First-principles data

LDA gives K5AuPAs (P63mc) an enthalpy of formation of -0.4 eV atom⁻¹.

GW (G0W0@PBEsol) gives AlBN2 (P3m1) (-1.6% biaxial strain in the (0001) plane) a theoretical lowest direct bandgap of 6.735 eV.

GFN1-xTB (tight binding) predicts that Ti2CN (P4/mmm) (+1.6% uniaxial strain along [100], other dimensions held) (remark: without LO-TO splitting) has a highest optical phonon frequency at Γ of 499 cm-1.

WC predicts that orthorhombic V2S5 (Cmmm, orthorhombic) (1.5 GPa) has a net magnetization of 0.1 Bohr magnetons per atom.